Crystal  Symmetry  System  Method  Theoretical band gap [eV]
SrHfMo2P6  Pma2  +1.5% biaxial strain in the (001) plane  DFT (PBEsol)  0.0
La3Ti2AlO9  P4/mmm  +2% equibiaxial strain in (100)  DFT (PBEsol)  0.0